[DFT-r2SCAN] baddeleyite-type HfO2, defect pair of the O vacancy and a Ba-on-Hf substitution (V(O)–Ba(Hf)), 0 charge state, on the oxygen site with 3 hafnium neighbors between 2.04 and 2.14 Å (remark: such values missed their lab check, which had only other elements; the frozen core may make Hf's shifts 10 to 20% too large): initial-state Hf 4f BE shift vs. pristine bulk (one atom, 2.7 Å from defect center) = -0.06 eV, initial-state Hf 4f BE shift vs. pristine bulk (one atom, 2.9 Å from defect center) = 0.31 eV
[rev-vdW-DF2//r2SCAN+rVV10] a-SiO2, 1.4 free OH per square nanometre, ligand transfer O* + Hacnac → O-H* + acnac* (acnac = 4-iminopent-2-en-2-olate), which hands acnac to a top Si atom (originally bonded to 4 O), surface area of 1.45 nm² per cell (remark: not checked against measurements; another Si also takes a fifth neighbour, which the equation doesn't show; one patch of a glass that a learned potential made; the site is in a strained three-membered ring; the surface is metastable, as it has a lower form): initial-state adsorption energy E_ads (negative values indicate binding) = -2.11 eV, ΔE_rxn (separated reactants → product) = -0.89 eV
[DFT-r2SCAN] a-In–Ga–Zn–O with cation ratio In:Ga:Zn = 2:3:1, O atom (bonded to 2 In, 1 Ga and 1 Zn; 2.67 Å from the defect) at interstitial H (charge -1; as a hydroxyl; nearest metals Ga at 2.1 Å, Ga at 2.3 Å, In at 2.4 Å, Zn at 2.7 Å and Zn at 3.2 Å) (remark: not checked against measurements; a learned potential made the glass; the structure isn't a minimum in HSE06; metals trap two of the electrons, and in HSE06 such forms are almost never as stable as charge +1; without the cell's charged background, about 0.2 eV higher per unit of positive charge; with the core hole its sign may differ): initial-state ΔBE(O 1s) vs. the O mean in the defect-free film = 0.03 eV, defect-induced initial-state shift in the O 1s binding energy of the same atom = 0.04 eV